When In3Ga2N4As (R3m) is calculated with PET-OMAD-S (machine-learned potential), the bulk modulus is 115 GPa.
We ran DFT-r2SCAN on Ga3AlSeTe5 (Cm) and found that its hole mass (harmonic mean over directions) is 0.719 m_e.
When Ca2RuNiGe2 (P-4m2) is calculated with MS-B86bl, the volume is 20.3 Å³ per atom.
We ran DFT-PBEsol on Mg$_{2}$HgO$_{3}$ (P4$_{2}$/mmc, No. 131) and found that its electron effective mass is 0.24 electron masses.
When OsOBr$_{2}$ (Immm, No. 71) is calculated with vdW-DF3-opt2, the volume is 20.7 Å³ per atom.
When K$_{2}$YBiSe$_{3}$S (Pm, No. 6) is calculated with PET-OMat-S (machine-learned potential), the formation energy is -1.30 eV per atom.
When LiCaBN$_{2}$ (I$\bar{4}$m2, No. 119) is calculated with DFT (LDA), the formation energy is -1.19 eV per atom.
We ran DFT-PBEsol on RbKBr$_{2}$F$_{2}$ (Cmcm, No. 63) (biaxial ε$_{∥}$ = +3%, (100) plane) and found that its lowest optical phonon at the zone centre (negative if imaginary) is 32.77 cm⁻¹, its mean electronic relative permittivity is 2.776 and its long-wavelength refractive index (mean over directions) is 1.666.
We ran DFT-r2SCAN on Hg$_{3}$Zn$_{3}$Se$_{4}$Te$_{2}$ (Cm, No. 8) and found that its volume is 28.0 Å³ per atom.
We ran rVV10 on LaY$_{3}$TeSe$_{3}$At$_{4}$ (Cm, No. 8) (remark: doubtful) and found that its electron effective mass is 1.28 electron masses.
We ran optB88-vdW on CaIrO3-type MgGeO$_{3}$ ([010] axis strained uniaxially by +1.5%) and found that its energy relative to the unstrained cell is 1.833 meV/atom and its uniaxial stress, positive in tension is 4.474 GPa.
We ran AM05 on SrCaAu2Ga2 (P-3m1) (+0.75% uniaxial strain along [1-100]) and found that its density of states within about 0.2 eV of the Fermi level is 0.555 states/eV per atom.
When NiAlGe (F$\bar{4}$3m, No. 216) ([110] axis strained uniaxially by +0.8%) is calculated with DFT-PBEsol, the density of states within about 0.2 eV of the Fermi level is 0.343 states/eV per atom, the mean Fermi velocity is 8.865 10⁵ m/s, the energy relative to the unstrained cell is 0.475 meV/atom and the uniaxial stress, positive in tension is 1.235 GPa.
When Hf$_{3}$Al$_{4}$B$_{2}$ (R32, No. 155) is calculated with LAK, the volume is 15.4 Å³ per atom.
When YAgS$_{2}$ (P2/m, No. 10) is calculated with DFT-PBEsol, the electron effective mass is 0.57 electron masses.
When Ti6Mn3Tl2In (Cmmm) is calculated with DFT-PBEsol (remark: doubtful: it relaxed to a cell whose proportions differ from the given one's by over 8%), the density of states within about 0.4 eV of the Fermi level is 0.645 states/eV per atom, the shear modulus (Hill average) is 50.65 GPa, the Young's modulus (Hill average) is 134.4 GPa, the highest zone-centre vibration of the computed cell is 301.6 cm⁻¹, the energy of mixing from Ti2MnIn and Ti2MnTl in the P4/mmm structure is -0.264 meV/atom and the Poisson's ratio (Hill average) is 0.327.
We ran DFT (LDA) on AlBN$_{2}$ (R3m, No. 160) ([0001] axis strained uniaxially by +1.6%) and found that its computed band gap is 3.06 eV.
When VSeCl (C2/m, No. 12) is calculated with r2SCAN+D3(BJ) (remark: doubtful: it relaxed to a cell whose proportions differ from the given one's by over 8%), the lowest optical phonon at the zone centre (negative if imaginary) is 104.5 cm⁻¹.
We ran rSCAN on CaLiIn$_{5}$ (P4/mmm, No. 123) and found that its density of states within about 0.2 eV of the Fermi level is 0.450 states/eV per atom.
We ran DFT-r2SCAN on BaCu$_{3}$In (I4mm, No. 107) (remark: without LO-TO splitting) and found that its highest zone-center phonon is 170 cm⁻¹.
When Ba$_{3}$As$_{2}$Sb (P$\bar{6}$2m, No. 189) is calculated with DFT-r2SCAN, the hole mass (harmonic mean over directions) is 0.693 m_e.
When SrZn$_{2}$O$_{3}$ (Immm, No. 71) is calculated with SevenNet-0 (machine-learned potential) (remark: without LO-TO splitting), the highest zone-center phonon is 542 cm⁻¹.
We ran LDA (VWN) on Pb3Sn2HgTe6 (C2/m) and found that its computed band gap is 0.00 eV.
When AlB$_{2}$ (P6/mmm, No. 191) ([0001] axis strained uniaxially by +0.5%) is calculated with DFT-PBEsol, the lowest optical phonon at the zone centre (negative if imaginary) is 295.2 cm⁻¹.